Simulation summary

DFT-LDA run on NbNi4 intermetallic (Imma, no. 74), (001) facet, 12.2 Å film finished: work function = 5.12 eV
r²SCAN+rVV10 run on TaVPt4Ni2 intermetallic (C222, no. 21) finished: DOS within ~0.4 eV of EF = 0.674 states/eV per atom, near-EF spin polarization = 30.60 %, maximum atom-resolved spin moment = 1.211 μB
HSE06 hybrid DFT run on Ti3Ru2 intermetallic (P4/mmm, no. 123), (101) facet, 11.9 Å film finished: calculated energy gap = 0.00 eV
HISS run on Ag2Al intermetallic (Cm, no. 8), (010) facet, 5.8 Å film (remark: doubtful: it includes the strain energy of another functional's geometry) finished: γ_surf = 0.97 J/m2
SG4 run on NiBi4 intermetallic (P4/nbm, no. 125), (100) facet, 6.5 Å film finished: DOS within ~0.2 eV of EF = 0.614 states/eV per atom
optB88-vdW run on Hf2NbTe6 (hafnium niobium telluride), V_Te (q = 0) (next to 1 Hf and 2 Nb) in a sheet, 27-atom cell (remark: doubtful: the result may have an error that comes from the set-up or the analysis) finished: work function = 4.75 eV
GLLB-SC run on Cd6MgZnS6Se2 (Fmm2, no. 42) finished: mh* (harmonic average over directions) = 0.436 mₑ
HSE12s run on Sc3Rh (Pnma), (010) surface, 12.6 Å film finished: DOS within ~0.2 eV of EF = 0.901 states/eV per atom
DFT (PBEsol) run on AgAu3O6 (silver gold oxide) (P1, no. 1) finished: cell volume per atom = 13.0 Å³ per atom
WC run on Fe4Zn3 intermetallic, (001)-oriented slab, about 10 Å thick ({100} on the underlying cubic axes), with Hg for the outermost Zn finished: net magnetization = 1.26 μ_B/atom
DFT (PBEsol) run on cubic Laves phase TiCo2, Be_Co, 25% Be finished: DOS within ~0.4 eV of EF = 1.034 states/eV per atom
r²SCAN+D3(BJ)-ATM run on Ca4S3 (calcium sulfide) (R-3m, no. 166) finished: cell volume per atom = 25.6 Å³ per atom
GAM run on CaPt2ZnSi (calcium platinum zinc silicide) (P4/nmm, no. 129), V_Si (q = 0), 30-atom cell, from the pure elements (remark: doubtful: it includes the strain energy of another functional's geometry) finished: ΔEf = 1.37 eV
MS1 run on InAlS2Se (Cmc21) finished: CBM effective mass = 0.33 mₑ
optB88-vdW run on Ag3AsO4 (P-43n, no. 218), Al_Ag, 8.33% Al finished: DOS within ~0.4 eV of EF = 0.059 states/eV per atom
DFT (PBEsol) run on Ca2AgAuAs2 (calcium silver gold arsenide), (11-20)-oriented slab, about 9 Å thick, with Cu for the outermost Ag finished: calculated energy gap = 0.55 eV
HISS run on HfTaW2Si2 (hafnium tantalum tungsten silicide) (Fmm2, no. 42), (110) facet, 4.4 Å film finished: DOS within ~0.2 eV of EF = 0.450 states/eV per atom
optPBE-vdW run on Y2IrGe (P21/m), (010) surface, 8.2 Å film finished: DOS within ~0.2 eV of EF = 0.821 states/eV per atom
DFT-LDA run on TiCrCo2 intermetallic (P4/mmm, no. 123) finished: DOS within ~0.4 eV of EF = 0.946 states/eV per atom, near-EF spin polarization = 34.72 %, maximum atom-resolved spin moment = 2.134 μB
DFT (PBEsol) run on TaGaOCl4 (C2, no. 5), two-dimensional crystal, 1 layer finished: valence band maximum below the vacuum level = 7.05 eV
PBEsol+U run on Ti4Co7Ge6 (titanium cobalt germanide) (Im-3m, no. 229) (remark: doubtful: the average over energy may be far from the value at the Fermi level itself, and can even change the other way) finished: DOS within ~0.4 eV of EF = 0.733 states/eV per atom
mBEEF run on Sc3Cu3SiGe2 (P31m, no. 157), Zn_Cu, 1 in 9 (remark: doubtful: it includes the strain energy of another functional's geometry) finished: substitution energy E_sub = 0.30 eV
SevenNet-0 (machine-learned potential) run on Cu2ZnHfS4 (copper zinc hafnium sulfide) (P-42m, no. 111) finished: G_Hill = 19.31 GPa, Hill-averaged Young's modulus = 53.10 GPa, second-order elastic constant C11 = 88.94 GPa, second-order elastic constant C12 = 66.47 GPa, second-order elastic constant C13 = 61.49 GPa, second-order elastic constant C33 = 81.94 GPa
DFT (PBEsol) run on BaNi2Ga2 intermetallic (I4/mmm, no. 139), V_Ni (q = 0), 25-atom cell, from the pure elements finished: ΔEf = 0.16 eV
HSE06 hybrid DFT run on In5P3S3 (Pm, no. 6), Zn_In (next to 1 P and 3 S), 1 in 15 finished: calculated ε(lowest unoccupied) − ε(highest occupied) = 1.079 eV, total magnetic moment per cell = 1 μB, maximum atom-resolved spin moment = 0.366 μB
DFT (PBEsol) run on YInAl2N4 (I-4), neutral N vacancy, 40-atom cell finished: total magnetic moment per cell = 1 μB, maximum atom-resolved spin moment = 0.049 μB
r2SCAN meta-GGA run on SrV2O6 (C2/c) finished: calculated energy gap = 3.55 eV
DFT (PBEsol) run on CsPb2F5 (cesium lead fluoride) (I4/mmm, no. 139), (100) facet, 4.7 Å film (remark: doubtful: the cells may differ in a second way, such as a distortion that only some of them made, so their differences needn't come from the stated change) finished: γ_surf = 0.11 J/m2
DFT (PBEsol) run on ReTe2 (rhenium telluride), V_Te (q = 0) (site 1 of 4) in a sheet, 36-atom cell (remark: doubtful) finished: valence band maximum below the vacuum level = 4.35 eV
B3LYP run on Mg2ZnS3 (magnesium zinc sulfide) (Cc, no. 9) finished: calculated widest DOS gap near the Fermi level EF = 4.458 eV, calculated ε(lowest unoccupied) − ε(highest occupied) = 4.458 eV
HSE06 hybrid DFT run on Pt3Ag intermetallic (I4/mmm, no. 139), Zn_Ag, 1 in 8 finished: DOS within ~0.4 eV of EF = 0.745 states/eV per atom
HSEsol run on AgZnPO4 (I-4, no. 82), (100) facet, 10.2 Å film (remark: doubtful: it includes the strain energy of another functional's geometry) finished: γ_surf = 0.58 J/m2